Simulation summary

crystal & space group & case & theory & remark & result \\
\hline
ordered Mg₀.₇₅Cd₀.₂₅F₂ & Cmmm, No. 65 & - & DFT (PBEsol) & - & longest distance from Mg to its first shell of neighbours 2.046 Å \\
β-MoSi2 & P6222 & -0.8% biaxial strain in the (10-10) plane & HSE06 hybrid DFT & - & calculated band gap 0.52 eV \\
ordered RbAl₀.₅Ga₀.₅S₂ & C2, No. 5 & - & DFT (PBEsol) & doubtful: the cell may not be fully relaxed & β of the conventional cell 90.70 ° \\
FeS₅TeV₂ & Cm, No. 8 & on the lattice of FeNb2TeS5 & r2SCAN meta-GGA & doubtful & density of states within about 0.2 eV of the Fermi level 0.302 states/eV per atom; spin polarisation near the Fermi level -72.64 %; largest spin moment on one atom 2.745 μB \\